Formula, Symmetry, Method, Result
RbKCa2Sb2, P4mm, PBEsol, static refractive index n(0) averaged over directions 2.500
PbGe, Imm2, OFR2, N(E) within ~0.2 eV of EF 0.156 states/eV per atom